Crystal  Space group  System  Theory  Remark  Result
Cu2Be13Te14  Pm  (100) surface  r²SCAN+rVV10  may be polar  surface energy 0.56 J/m²
half-Heusler TiNiSb  -  (110) surface plane  r²SCAN+rVV10  -  vacuum work function 4.41 eV